DFT results

Task: estimate the r2SCAN+rVV10 result for MgCs2Br4 in Pnma.
Answer: magnetic moment 0.00 μB per atom

Q: What does r2SCAN+rVV10 give for HgAg2SiTe4 in I-42m?
A: The magnetic moment is 0.00 μB per atom.

Q: What does HSE06 give for Ag6GeO8S in I41/amd?
A: The magnetic moment is 0.00 μB per atom.

Q: What does r2SCAN give for HgAu2Th2 in P4/mbm?
A: The magnetic moment is 0.00 μB per atom.

Q: What does vdW-DF3-opt2 give for tetradymite (Bi2Te2S) in R-3m?
A: The magnetic moment is 0.00 μB per atom.

Q: What does r2SCAN give for Mo7RuBa24O48 in P-1 (remark: the magnetic order is undecided)?
A: The magnetic moment is 0.03 μB per atom.

Q: What does r2SCAN give for Li2GeOS2 in Cmc21?
A: The magnetic moment is 0.00 μB per atom.

Task: estimate the r2SCAN+rVV10 result for C2N2S in Cmce.
Answer: magnetic moment 0.00 μB per atom

Q: What does r2SCAN give for IrHf2N2 in P-3m1?
A: The magnetic moment is 0.00 μB per atom.

Q: What does r2SCAN+rVV10 give for ReIn15Se16S8 in P1?
A: The magnetic moment is 0.00 μB per atom.

Task: estimate the r2SCAN+U result for V3ZrO9 in Cc (remark: the magnetic order is undecided).
Answer: magnetic moment 0.08 μB per atom

Task: estimate the r2SCAN+rVV10 result for orthorhombic tin selenide in Pnma.
Answer: magnetic moment 0.00 μB per atom

Task: estimate the HSE06 result for orthorhombic calcium metatantalate.
Answer: magnetic moment 0.00 μB per atom

Task: estimate the r2SCAN+rVV10 result for AgTlO2 in R-3m.
Answer: magnetic moment 0.00 μB per atom

Task: estimate the HSE06 result for HgBi16Sr7O48 in P-31m.
Answer: magnetic moment 0.00 μB per atom

Q: What does HSEsol give for ordered Cs1.75Na0.25HgGeTe4 in C2?
A: The magnetic moment is 0.00 μB per atom.

Task: estimate the r2SCAN+rVV10 result for Bi2La in Cmcm.
Answer: magnetic moment 0.00 μB per atom

Q: What does r2SCAN give for ordered Zr0.5Ti1.5InN in P3m1?
A: The magnetic moment is 0.00 μB per atom.

Task: estimate the PBEsol result for NaCl-type chromium monocarbide.
Answer: magnetic moment 0.00 μB per atom

Q: What does r2SCAN+rVV10 give for MgBi2Te4 in R-3m?
A: The magnetic moment is 0.00 μB per atom.

Q: What does r2SCAN+U give for V3Si2O8 in Pc?
A: The magnetic moment is 0.00 μB per atom.

Q: What does r2SCAN give for Sc15PdZn8O32 in C2/m (remark: the magnetic order is undecided)?
A: The magnetic moment is 0.02 μB per atom.

Q: What does r2SCAN give for W4Gd2O15 in P21/c (remark: the magnetic order is undecided)?
A: The magnetic moment is 0.00 μB per atom.

Q: What does r2SCAN give for VGe in P213?
A: The magnetic moment is 0.00 μB per atom.

Q: What does r2SCAN give for TmYO4 in Cm (remark: 4f moments left out)?
A: The magnetic moment is 0.00 μB per atom.

Task: estimate the r2SCAN result for cesium stannate in Cmcm.
Answer: magnetic moment 0.00 μB per atom

Q: What does r2SCAN+rVV10 give for In2TeSe2 in Cc?
A: The magnetic moment is 0.00 μB per atom.

Q: What does r2SCAN+rVV10 give for Ca4Bi3 in I-43d?
A: The magnetic moment is 0.00 μB per atom.

Q: What does r2SCAN+rVV10 give for stannite-type GaZn2CuS4?
A: The magnetic moment is 0.00 μB per atom.

Task: estimate the r2SCAN result for Bi7Ni8MnY8 in F-43m.
Answer: magnetic moment 0.00 μB per atom

Task: estimate the r2SCAN result for Er5Pd2Te in I4/mcm (remark: 4f moments left out).
Answer: magnetic moment 0.00 μB per atom

Task: estimate the r2SCAN result for LiSr2Pt4Si3 in P-4m2.
Answer: magnetic moment 0.00 μB per atom